With HSE06, we obtain for C₁₃H₁₁Br₂N₂Sb (Cm, no. 8) (external pressure of 8 GPa) (remark: doubtful: the cell isn't fully relaxed) a calculated smallest direct gap of 2.797 eV.